AgAl₂S₄ in No. 111 by HSE06 → elastic tensor component C33 56.64 GPa, elastic tensor component C44 17.77 GPa, Poisson's ratio from the Hill-averaged bulk and shear moduli 0.349
C₁₆H₁₁ClO in No. 1 by GW (G₀W₀@r2SCAN) → computed VBM–CBM gap 4.2 eV
trüstedtite (Ni₃Se₄) by optB86b-vdW → N(E) within ~0.4 eV of EF 0.651 states/eV per atom
Ag₃CuAl₄ in No. 47 by MS2 → computed VBM–CBM gap 0.0 eV
BaZn₂Bi₂ in No. 139 by PBEsol → N(E) within ~0.2 eV of EF 0.257 states/eV per atom
Ba₂FePbC₆ in No. 123 by PBEsol → formation enthalpy 1.9 eV per atom
Cr3NbHf2N6 in P3m1 by PBEsol → computed VBM–CBM gap 0.0 eV
GaAl₃As₄ in No. 160, (0001) in-plane biaxial strain of -3% by PBEsol → lowest ω_opt(Γ) (< 0 if imaginary) 52.66 cm-1, mean high-frequency relative permittivity 10.24, zero-frequency electronic refractive index (directional average) 3.201; vs experiment: Al0.75Ga0.25As (alloy, F-43m): refractive index = 3.08 (film, at 1310 nm, m-line grating coupling)
LuNi5 in P6/mmm, +3% uniaxial strain along [0001] by PBEsol → magnetization M 0.2 μ_B/atom
Hf2ZrS3Te3 in P3m1 by rev-vdW-DF2 → formation enthalpy -1.3 eV per atom
SrCF in No. 12, (001) in-plane biaxial strain of -3% by PBEsol → electron effective mass 0.86 m₀
ZnAlSbSe in No. 160 by MACE-MPA-0 (machine-learned potential) → isotropic shear modulus μ (Hill approximation) 22.22 GPa, VRH Young's modulus 57.89 GPa, elastic tensor component C11 79.93 GPa, elastic tensor component C12 33.62 GPa, elastic tensor component C13 28.64 GPa, elastic tensor component C33 98.90 GPa
MgTaCo₂ in No. 225 by PBEsol → ρ 10.14 g/cm^3, mean nearest-neighbour (NN) spacing 2.581 Å, cell length a 5.960 Å, average of the 8 shortest interatomic distances from the Co site 2.581 Å
GaHfZr₂N₄ in No. 10 by r2SCAN → θD^el 552.6 K
chalcopyrite AgGaTe₂, uniaxially strained by +1% along [110], zero transverse strain by HSE06 → electron effective mass 0.09 m₀
C26H16O2 in P21/c, +3% biaxial strain in the (010) plane by r2SCAN+D3(BJ) → reciprocal of the direction-averaged inverse hole effective mass 2.202 m₀